Calculated properties

## oxygen adsorbed on a single atomic layer of palladium on gold (111) after a dose of 3 langmuir of O2 at 200 kelvin
BEEF-vdW (VASP) results
adsorption energy of the last O atoms: -1.19 eV
mean O adsorption energy: -1.16 eV

## oxygen on the (111) face of rhodium after a 1-langmuir dose of O2 at 300 K
PET-MAD (a learned potential) results
adsorption energy of the last O atoms: -2.50 eV
mean O adsorption energy: -2.79 eV

## oxygen adsorbed on a single atomic layer of platinum on iridium (111) after a dose of 30 langmuir of O2 at 400 kelvin
PET-MAD (a learned potential) results
adsorption energy of the last O atoms: -1.02 eV
mean O adsorption energy: -1.36 eV

## oxygen adsorbed on a single atomic layer of molybdenum on tungsten (110) after a dose of 3 langmuir of O2 at 350 kelvin
the mean of r²SCAN and BEEF-vdW results
adsorption energy of the last O atoms: -4.02 eV
mean O adsorption energy: -4.23 eV

## oxygen on the (0001) face of titanium after a 10-langmuir dose of O2 at 450 K
r²SCAN (VASP) results
adsorption energy of the last O atoms: -6.36 eV
mean O adsorption energy: -6.32 eV

## oxygen on the (110) face of vanadium after a 300-langmuir dose of O2 at 250 K
PET-MAD (a learned potential) results
adsorption energy of the last O atoms: -3.83 eV
mean O adsorption energy: -5.56 eV

## oxygen on the (0001) face of ruthenium after a 10-langmuir dose of O2 at 300 K
BEEF-vdW (VASP) results
adsorption energy of the last O atoms: -1.79 eV
mean O adsorption energy: -2.24 eV

## O/Pt(111) at +2% strain after exposure to 10 L of O2 at 450 K
the mean of r²SCAN and BEEF-vdW results
adsorption energy of the last O atoms: -1.24 eV
mean O adsorption energy: -1.24 eV

## oxygen on the (111) face of iridium after a 100-langmuir dose of O2 at 300 K
PET-MAD (a learned potential) results
adsorption energy of the last O atoms: -2.13 eV
mean O adsorption energy: -2.44 eV

## oxygen on the (110) face of molybdenum after a 30-langmuir dose of O2 at 300 K
the mean of r²SCAN and BEEF-vdW results
adsorption energy of the last O atoms: -3.22 eV
mean O adsorption energy: -3.82 eV

## oxygen on the (0001) face of zirconium after a 30-langmuir dose of O2 at 300 K
PET-MAD (a learned potential) results
adsorption energy of the last O atoms: -6.46 eV
mean O adsorption energy: -6.82 eV

## oxygen adsorbed on a single atomic layer of palladium on platinum (111) after a dose of 300 langmuir of O2 at 600 kelvin
PET-MAD (a learned potential) results
adsorption energy of the last O atoms: -1.01 eV
mean O adsorption energy: -1.89 eV